[RPBE//rev-vdW-DF2] the reaction AlH3(N(CH3)3)* → AlH2(N(CH3)3)* + H* on Al-terminated γ-TiAl(110) precovered with 3.7 N(CH3)2 per nm², 1.37 nm² cell (remark: the layer rearranges into a higher form than its reference, and a lower one may exist; an adsorbed state may be short-lived; the reactant is unbound in this method, so this means little): E_a from the adsorbed reactant = 0.04 eV
[RPBE//rev-vdW-DF2] the reaction Ir(MeCp)(cod)* → Ir(MeCp)* + cod* on Ir(111) precovered with 5.6 CO per nm², 1.61 nm² cell, cod: 1,5-cyclooctadiene (remark: a lower path, on which other bonds change too, may exist; DFT didn't follow the whole path; the reactant is unbound in this method, so this means little): E_a from the adsorbed reactant = 2.55 eV
[optB88-vdW//rev-vdW-DF2] the reaction Hf(NH)Br3* → HfNBr3* + H* on Hf/N-terminated HfN(100) (remark: the same calculation in rev-vdW-DF2 missed its lab check): E_a from the adsorbed reactant = 1.78 eV
[optB88-vdW//rev-vdW-DF2] H atom transfer from adsorbed CH3OH to the Al-terminated NiAl(100) surface, leaving CH3O* (remark: the same calculation in rev-vdW-DF2 missed its lab check): E_a from the adsorbed reactant = 0.22 eV, E_TS relative to the gas-phase reactant = -0.84 eV
[RPBE//rev-vdW-DF2] CH3CH2CH2* → CH3CHCH2* + H* step on the (101) face of Al/Cu-terminated θ-CuAl2: E_a from the adsorbed reactant = 1.29 eV
[r²SCAN+rVV10//rev-vdW-DF2] the reaction Ni(CH2CHCH2)2* → Ni(CH2CHCH2)* + CH2CHCH2* on Ni/Si-terminated NiSi(111) precovered with 2.6 H per nm², 1.16 nm² cell (remark: the same calculation in rev-vdW-DF2 missed its lab check on clean surfaces' barriers; the layer rearranges into a higher form than its reference, and a lower one may exist): E_a from the adsorbed reactant = 0.45 eV, E_TS relative to the gas-phase reactant = -2.13 eV, TS energy shift, covered minus clean surface, gas-referenced = 0.80 eV
[optB88-vdW//rev-vdW-DF2] dissociation of adsorbed BHCl into adsorbed BH and Cl on Rh(100) (remark: the same calculation in rev-vdW-DF2 missed its lab check): E_a from the adsorbed reactant = 0.02 eV
[r²SCAN+rVV10//rev-vdW-DF2] reaction Al(hfac)I2* → Al(hfac)I* + I* on Al/Cu-terminated η2-CuAl(001) (axes b < c < a), hfac: hexafluoroacetylacetonate (remark: the same calculation in rev-vdW-DF2 missed its lab check): E_a from the adsorbed reactant = 0.05 eV, E_TS relative to the gas-phase reactant = -3.14 eV
[r²SCAN+rVV10//rev-vdW-DF2] the reaction H2O2* → 2 OH* on Mo(110) precovered with 4.5 N(CH3)2 per nm², 1.12 nm² cell (remark: the same calculation in rev-vdW-DF2 missed its lab check on clean surfaces' barriers; the layer rearranges into a higher form than its reference, and a lower one may exist; only an estimate, as no saddle converged): E_a from the adsorbed reactant = 0.03 eV, E_TS − E(separately adsorbed products) = 5.69 eV
[RPBE//rev-vdW-DF2] the reaction SiH3N(CH3)2* → SiH2N(CH3)2* + H* on Co/Si-terminated CoSi(100) precovered with 4.3 PF3 per nm², 1.17 nm² cell (remark: an adsorbed state may be short-lived): E_a from the adsorbed reactant = 0.28 eV
[RPBE//rev-vdW-DF2] ZrCl* → Zr* + Cl* on D0₂₃-ZrAl3(110), Al termination: E_a from the adsorbed reactant = 1.34 eV
[r²SCAN+rVV10//rev-vdW-DF2] dissociation step *CCHCHCHCCHCHC → *CHCHCCHCHCHC + *C on the (111) facet of Pt (remark: the same calculation in rev-vdW-DF2 missed its lab check): E_a from the adsorbed reactant = 1.36 eV
[RPBE//rev-vdW-DF2] surface reaction C2H5* → CH3* + CH2* on tetragonal MoSi2(110) (Mo/Si termination): E_a from the adsorbed reactant = 1.58 eV
[RPBE//rev-vdW-DF2] reaction SiHCl3* → SiHCl2* + Cl* on Si-terminated CoSi2(111) precovered with 2.7 Me-amd per nm², 1.49 nm² cell, Me-amd: N,N'-dimethylacetamidinate (remark: the layer has a lower arrangement that the search missed; the barrier may be too low, as DFT didn't follow the whole path; the reactant is unbound in this method, so this means little): E_a from the adsorbed reactant = 1.19 eV
[optB88-vdW//rev-vdW-DF2] NbCl5* → NbCl4* + Cl* on the Si-terminated NbSi2(10-12) surface with 6.5 CH3/nm² preadsorbed, surface cell area 1.53 nm² (remark: the same calculation in rev-vdW-DF2 missed its lab check on clean surfaces' barriers; the surface itself rearranges; includes a transfer of charge that depends on the cell, and is probably overstated; the layer rearranges into a higher form than its reference, and a lower one may exist; may include a further rebuilding of the surface; getting through the layer probably has a higher barrier): E_a from the adsorbed reactant = 1.25 eV
[RPBE//rev-vdW-DF2] cleavage of N2H4* into NH2NH* and H* on the (10-15) face of ruthenium predosed with 2.4 Me-amd per square nanometre, 1.69 nm² cell, Me-amd: N,N'-dimethylacetamidinate (remark: the barrier may be too high, as the path starts above the reactants' lowest state): E_a from the adsorbed reactant = 1.08 eV, E_TS − E(separately adsorbed products) = 0.79 eV
[RPBE//rev-vdW-DF2] decomposition of adsorbed RuH(PF3) to adsorbed RuH and adsorbed PF3 on Al/Ru-terminated RuAl(110) (remark: a ligand is bound by another atom than usual; the saddle has no imaginary mode on a rigid slab): E_a from the adsorbed reactant = 0.05 eV
[rev-vdW-DF2] dissociation of adsorbed CO2 into adsorbed CO and adsorbed O on the Si-terminated (110) surface of Mo3Si precovered with 17.0 O per nm², surface cell area 1.35 nm² (remark: this method missed its lab check on clean surfaces' barriers; the surface itself rearranges; the layer rearranges into a lower form than its reference; an adsorbed state may be short-lived; the layer has a lower arrangement that the search missed; counts from the reactant's rearranged layer; the top may be too high, as its layer is in a higher form than the reactant's; the search may have missed a lower arrangement of the layer; may include a further rebuilding of the surface): E_a from the adsorbed reactant = 1.77 eV
[r²SCAN+rVV10//rev-vdW-DF2] reaction TiCpCl3* → TiCl3* + (Cp)* on Si-terminated C54-TiSi2(111) precovered with 3.7 N(CH3)2 per nm², surface cell area 1.36 nm² (remark: the same calculation in rev-vdW-DF2 missed its lab check on clean surfaces' barriers; the surface itself rearranges; the layer rearranges into a higher form than its reference, and a lower one may exist; a lower path may have been missed; only an estimate, as no saddle converged): E_a from the adsorbed reactant = 3.57 eV, E_TS relative to the gas-phase reactant = 2.87 eV